Simulation summary

GeSi7 (P3m1), neutral Xe interstitial, 32-atom cell, Ge-rich / r2SCAN meta-GGA / defect formation energy: 8.42 eV
Li2TaNbO6 (R3, #146), neutral missing Li atom (v_{Li}) (site 1 of 2), relative to the pure elements, supercell of 40 atoms / AM05 (remark: doubtful: it includes the strain energy of another functional's geometry) / defect formation energy: 5.07 eV
WMoSSe3 (Cm, #8), neutral Mo interstitial (Mo_{i}), relative to the pure elements, supercell of 24 atoms / MACE-MPA-0+D3(BJ) (machine-learned potential) / defect formation energy: 1.90 eV
gallium telluride, neutral missing Te atom (v_{Te}) in a sheet, in the gallium-rich limit, using a cell of 36 atoms / PET-OMat-S (machine-learned potential) / defect formation energy: 1.69 eV
2H-SiC (P63mc), neutral Si-on-C antisite, 48-atom cell, Si-rich / MACE-MPA-0 (machine-learned potential) / defect formation energy: 3.58 eV
trirutile cobalt tantalate, neutral missing O atom (v_{O}) (site 1 of 2), relative to the pure elements, supercell of 36 atoms / DFT (PBEsol) / defect formation energy: 4.70 eV
rock-salt ZrN (Fm-3m), neutral N interstitial, 32-atom cell, Zr-rich / rSCAN (remark: doubtful: it includes the strain energy of another functional's geometry) / defect formation energy: 6.61 eV
hexagonal perovskite cesium magnesium chloride, neutral missing Cl atom (v_{Cl}), relative to the pure elements, supercell of 30 atoms / SevenNet-l3i5 (machine-learned potential) / defect formation energy: 2.49 eV
ThGeSe (I4/mmm), neutral Th vacancy, 30-atom cell, from the pure elements / SevenNet-l3i5 (machine-learned potential) / defect formation energy: 3.43 eV
WTaS2Se2 (P3m1), neutral W-on-Ta antisite, 24-atom cell, from the pure elements / optB88-vdW (remark: doubtful: it includes the strain energy of another functional's geometry) / defect formation energy: 0.68 eV
Hf2Al3 (Fdd2), neutral Al interstitial, 30-atom cell, Hf-rich / DFT (PBEsol) / defect formation energy: 3.89 eV
ordered Si0.5Ge0.5 (R-3m, #166), neutral missing Ge atom (v_{Ge}), in the silicon-rich limit, using a cell of 64 atoms / MACE-MPA-0 (machine-learned potential) / defect formation energy: 2.55 eV
MgZn2O3 (Cmc21, #36), neutral missing O atom (v_{O}) (site 3 of 3), relative to the pure elements, supercell of 24 atoms / DFT (PBE) / defect formation energy: 4.64 eV
Cu2InAlO4 (R-3m, #166), neutral antisite Al on the In sublattice (Al_{In}), relative to the pure elements, supercell of 32 atoms / MACE-MPA-0 (machine-learned potential) / defect formation energy: -3.96 eV
MnNiP2S6 (C2, #5), neutral antisite Mn on the P sublattice (Mn_{P}), relative to the pure elements, supercell of 30 atoms / rev-vdW-DF2 / defect formation energy: -0.26 eV
TiCuAl4 (I-4m2, #119), neutral N interstitial (N_{i}), relative to the pure elements, supercell of 24 atoms / DFT-LDA / defect formation energy: -0.90 eV